Calculated properties

Crystal, Symmetry, System, Theory, Result
PuPaCdO6, "P42nm, tetragonal", -, r2SCAN shifted to the HSE06 gap, direct optical absorption onset E_onset at 1 μm⁻¹ 3.17 eV; computed absorption edge offset above E_g 0.19 eV; direct optical absorption onset E_onset at 10 μm⁻¹ 4.46 eV; direct-transition absorption coefficient α(589 nm) 0.00 per μm; theoretical maximum power conversion efficiency of a 0.5 μm thick solar cell from direct absorption 2.6 %
V2O5H3, "Cm, monoclinic", -, r2SCAN+U+rVV10, valence-band density-of-states effective mass 7.9 m0; effective density of states in the valence band at 300 K 5.6e+20 cm^-3; splitting between the top valence band and the next same-spin band 0.13 eV
Al16Ir9La2, "Immm, orthorhombic", -, r2SCAN meta-GGA, computed E_g (with SOC) 0.00 eV
Co2MgCl6, "C2/m, monoclinic", -, r2SCAN+U+rVV10, conduction-band effective mass along b 12 m0
Pu3TlO9, "P-1, triclinic", -, r2SCAN+U, occupation n_5f per Pu atom 4.8; VBM-referenced center of mass of the occupied Pu 5f partial DOS -1.98 eV; occupation n_2p per O atom 4.4; VBM-referenced center of mass of the occupied O 2p partial DOS -3.02 eV
PrAgAl2, R-3m, -, r2SCAN meta-GGA, V/N 20.8 Å³ per atom
pre-perovskite TiPbO3, -, -, r2SCAN shifted to the HSE06 gap, direct optical absorption onset E_onset at 1 μm⁻¹ 4.30 eV; computed absorption edge offset above E_g 0.79 eV; direct optical absorption onset E_onset at 10 μm⁻¹ 4.57 eV; direct-transition absorption coefficient α(589 nm) 0.00 per μm; theoretical maximum power conversion efficiency of a 0.5 μm thick solar cell from direct absorption 0.4 %
Ti2Pd9Sn, P4/mmm, -, r2SCAN meta-GGA, occupation n_3d per Ti atom 2.6; centre of gravity of the occupied Ti 3d states with respect to the Fermi energy -2.82 eV; occupation n_4d per Pd atom 9.3; centre of gravity of the occupied Pd 4d states with respect to the Fermi energy -3.36 eV; occupation n_5s per Sn atom 1.4; centre of gravity of the occupied Sn 5s states with respect to the Fermi energy -7.90 eV
CuFeRhO4, P4122, -, r2SCAN+U, occupation n_3d per Cu atom 9.3; VBM-referenced center of mass of the occupied Cu 3d partial DOS -3.88 eV; occupation n_3d per Fe atom 5.7; VBM-referenced center of mass of the occupied Fe 3d partial DOS -6.73 eV; occupation n_4d per Rh atom 7.3; VBM-referenced center of mass of the occupied Rh 4d partial DOS -2.59 eV
AuKPSe2S, "C2/m, monoclinic", -, r2SCAN+rVV10 shifted to the HSE06 gap, computed absorption edge offset above E_g 0.22 eV; direct optical absorption onset E_onset at 10 μm⁻¹ 3.12 eV; direct-transition absorption coefficient α(589 nm) 1.5 per μm; theoretical maximum power conversion efficiency of a 0.5 μm thick solar cell from direct absorption 17.3 %
SnCu2O3, "Imm2, orthorhombic", -, r2SCAN meta-GGA, DOS at the Fermi level 0.18 per eV per atom
Cu5NiCl12, C2/m, -, r2SCAN+U+rVV10, asymptotic Curie temperature 25 K
Ga2Co5V, "I4/mmm, tetragonal", -, r2SCAN meta-GGA, lightness in the CIE L*a*b* color space 80; a* 0.00; CIE 1976 b* coordinate -5; CIELAB chroma C* 5
AlRu2B2, "I4/mmm, tetragonal", 99Ru Mössbauer parameters, r2SCAN meta-GGA, isomer shift (IS) at the Ru site relative to Ru metal -0.16 mm/s; Mössbauer quadrupole coupling of ruthenium -0.63 mm/s; main component V_zz of the EFG tensor at Ru -8.13 ×10²¹ V/m²; η of the EFG at Ru 0.00
Co2TeO3F2, "Pnma, orthorhombic", -, r2SCAN+U, average Co Bader charge 1.50 e; average Te Bader charge 2.38 e; average O Bader charge -1.25 e; average F Bader charge -0.81 e
Au3Pd4, "Immm, orthorhombic", -, r2SCAN meta-GGA, 4d-projected local density of states at the Fermi level per eV per palladium atom 1.25; 5d-projected local density of states at the Fermi level per eV per gold atom 0.31
GaAuRhBa2, "P4/nmm, tetragonal", -, r2SCAN meta-GGA, B_0 30 GPa
Cs2Hg2UTe4, P2/m, -, r2SCAN+rVV10, d_NN(Hg–Hg) 2.72 Å; d_NN(Hg–Te) 2.94 Å; d_NN(U–Te) 3.00 Å; d_NN(Cs–Te) 3.63 Å
LaScSe3, Pnma, -, HSE06 hybrid DFT, computed E_g^dir 0.57 eV; computed E_g (with SOC) 0.51 eV; computed lowest direct energy gap with spin–orbit effects 0.51 eV
C8H12BrN3O3S, "P21, monoclinic", -, r2SCAN+rVV10, unsigned quadrupole coupling constant (QCC) of Br 28.9 MHz; frequency of the uppermost Br NQR line 15.4 MHz
UK2O3S, "Immm, orthorhombic", -, r2SCAN shifted to the HSE06 gap, "a-axis refractive index at 589 nm 2.00; refractive index for 589 nm light polarised parallel to the b-axis 2.18; n (E ∥ c, λ = 589 nm) 1.89"
VCs3Br7, "P4/mbm, tetragonal", -, r2SCAN with spin–orbit coupling, orbital moment of V for c-axis magnetisation -0.024 μB; μ_orb of V (spins ∥ a) -0.030 μB
LaPoI, "Pmmn, orthorhombic", -, r2SCAN+rVV10, d_NN(La–I) 3.19 Å; d_NN(La–Po) 3.26 Å
Ga5AuRu4, "P4/mmm, tetragonal", -, r2SCAN meta-GGA, B_0 194 GPa